Simulation summary

Zn2SSe [R3m], (11-20) surface, 3.9 Å film by HSE06@PBE => calculated band gap E_g 3.65 eV
(11-20) TiCrC2 surface [R-3m, rhombohedral], 7.3 Å thick layer by r2SCAN => calculated band gap E_g 0.00 eV
(001) rock-salt scandium mononitride surface, 13.6 Å thick layer by optB88-vdW => ionisation energy 3.54 eV
(110) tetragonal silicon disulfide surface [I-42d, tetragonal], 13.3 Å thick layer by LDA => E_surf 0.82 J m-2
α-bismuth(III) telluride, free-standing 2D crystal, 1-layer slab by HSE06 => calculated min. direct gap 1.695 eV [experimental value: bulk Bi2Te3 (R-3m): smallest direct gap = 0.18 eV]
Hf6ZrTiN8 [Fm-3m] by PET-OMat-S (machine-learned potential) => shear modulus (VRH average) 137.5 GPa, Young's modulus (Voigt–Reuss–Hill average) 348.8 GPa, Γ-point frequency of the computational cell's topmost phonon branch 524.8 cm^-1, enthalpy of mixing ΔH_mix from the Pm-3m end members Hf3ZrN4 and Hf3TiN4 -0.440 meV per atom, isotropic Poisson ratio (VRH) 0.269, polycrystalline longitudinal elastic wave velocity v_l 6.032 km s⁻¹
ordered GeS0.5Te0.5 [Pmc21, orthorhombic] by GLLB-SC => calculated band gap E_g 1.13 eV
Li8Ag4Bi3Sb [P-43m, cubic] by r2SCAN => heat of formation -0.42 eV atom⁻¹
(11-20) ordered In0.8Ga0.2As surface [R3m, rhombohedral], 4.2 Å thick layer by MACE-MPA-0+D3(BJ) (machine-learned potential) => E_surf 0.60 J m-2
NbMoS2Se2 [P-6m2] by r2SCAN (remark: doubtful) => average DOS within approximately ±0.4 eV of the Fermi level 0.415 states/eV per atom
Nb3CoNi7 [Cm, monoclinic] by PBE => calculated band gap E_g 0.00 eV
(110) TiCoCu2 surface [Pmmm, orthorhombic], 8.7 Å thick layer by PBE (remark: doubtful) => E_surf 1.63 J m-2
1T-titanium diselenide, free-standing 2D crystal, 5L by PBE+D3(BJ) => cleavage energy E_cl 0.62 J m-2
ordered TiNiGe0.5Si0.5 [Pmn21, orthorhombic] by LDA => calculated band gap E_g 0.00 eV
HfSSe, free-standing 2D crystal by PBE => EA 4.98 eV
CuGaBr4 [P2/m, monoclinic], free-standing 2D crystal, 2L by LDA => ionisation energy 5.49 eV
bcc tungsten, Mn_W, site fraction 1/32 by PBEsol => length of lattice vector a 3.146 Å, average of the 8 shortest interatomic distances from the doping site 2.708 Å, change in cell volume per atom -0.719 %
Hf2TiS6 [C2/m], sheet, 2 layers by HSE06 => calculated band gap E_g 1.40 eV
(001) cubic sodium selenoantimonate surface [I-43m, cubic], 18.5 Å thick layer by PBE0@PBE => calculated band gap E_g 2.68 eV
Ca4Bi2O [I4/mmm, tetragonal], Te_Bi, 25% Te doping by PBEsol => length of lattice vector a 4.658 Å, cell parameter along the c axis 16.49 Å, average of the 9 shortest interatomic distances from the doping site 3.276 Å, change in cell volume per atom -0.726 %
(11-20) α-silver aluminum oxide surface, 7.3 Å thick layer by HSE06@PBE => EA 3.63 eV
ordered NiSi0.25Ge0.75 [Pm, monoclinic], V_Ni^{0} (site 4 of 4), supercell of 32 atoms by PBEsol => mean outward relaxation of the nearest neighbours around the defect -0.041 Å, maximum change in position of a host atom 0.176 Å
MgO [Fm-3m], (001) surface, 4.2 Å film by HSEsol => EA 1.71 eV [experimental value: MgO (Fm-3m): electron affinity = 1 eV]
GeBi2Te4 [R-3m, rhombohedral] by HSEsol => calculated min. direct gap 0.850 eV [experimental value: band gap = 0.18 eV]